Simulation summary

According to r2SCAN, CaZr<sub>5</sub>N<sub>6</sub> (space group C2/m) has a states at the Fermi level of 0.26 per eV per atom.

At the r2SCAN level, HfPSe (space group Immm) shows a states at Fermi level with spin-orbit coupling of 0.12 per eV per atom.

At the r2SCAN+U level, BaMgCrF<sub>7</sub> (space group P2<sub>1</sub>/c) shows a field gradient Vzz (Ba) of 5.10 ×10²¹ V/m², a field gradient's asymmetry (Ba) of 0.82, a quadrupole coupling size (Ba) of 29.1 MHz, a highest NQR line (Ba) of 16.1 MHz, a field gradient Vzz (Mg) of -1.30 ×10²¹ V/m² and a field gradient's asymmetry (Mg) of 0.13.

According to r2SCAN, AgZrO(AsO<sub>4</sub>) (space group C2/c) has a field gradient Vzz (Ag) of -9.66 ×10²¹ V/m², a field gradient's asymmetry (Ag) of 0.78, a field gradient Vzz (Zr) of -17.5 ×10²¹ V/m², a field gradient's asymmetry (Zr) of 0.26, a quadrupole coupling size (Zr) of 74.6 MHz and a highest NQR line (Zr) of 22.1 MHz.

According to r2SCAN+rVV10, La8InBi5 (space group I-4) has an electrons per atom (filled shells, In 5p) of 2.3, a band centre from the Fermi level (filled shells, In 5p) of -0.98 eV, an electrons per atom (filled shells, Bi 6s) of 1.6, a band centre from the Fermi level (filled shells, Bi 6s) of -10.91 eV, an electrons per atom (filled shells, Bi 6p) of 3.6 and a band centre from the Fermi level (filled shells, Bi 6p) of -2.49 eV.

At the r2SCAN shifted to the HSE06 gap level, Na3OBr (space group Pm-3m) shows a refractive index at long wavelengths of 1.68, an electronic permittivity of 2.83, a refractive index at 589 nm of 1.73, a Abbe number of 20, an onset of direct absorption at 1 per μm of 3.40 eV and a calculated onset above band gap of 0.01 eV.

At the r2SCAN+rVV10 shifted to the HSE06 gap level, ZnC<sub>2</sub>O<sub>4</sub>·2H<sub>2</sub>O (space group C2/c) shows a refractive index at long wavelengths of 1.61, an electronic permittivity of 2.59, a refractive index at 589 nm of 1.62, a birefringence at long wavelengths of 0.253, a birefringence at 589 nm of 0.269 and a Abbe number of 57.

At the r2SCAN level, LaPdCuZn (space group R3m) shows a bulk modulus of 80 GPa.

At the r2SCAN level, CaZn<sub>2</sub>Al<sub>2</sub> (space group P4/nmm) shows a mean Bader basin volume (Ca) of 14.5 Å³, a mean Bader basin volume (Zn) of 25.0 Å³ and a mean Bader basin volume (Al) of 15.8 Å³.

According to r2SCAN, LaYRh (space group P2<sub>1</sub>/c) (remark: metallic, and in good metals electrons carry most of the heat) has a bulk over shear modulus of 3.13, a longitudinal sound speed of 3.62 km/s, a transverse sound speed of 1.71 km/s, a mean sound speed of 1.93 km/s, a Debye temperature of 184 K and a minimum lattice thermal conductivity of 0.40 W/(m K).

According to r2SCAN, HfRh<sub>6</sub>In<sub>5</sub> (space group Cmmm) has a formation energy of -0.64 eV/atom.

At the r2SCAN level, Bi2Mo3O12 (space group C2/c) shows a mean Bader basin volume (Bi) of 16.9 Å³, a mean Bader basin volume (Mo) of 9.9 Å³ and a mean Bader basin volume (O) of 14.9 Å³.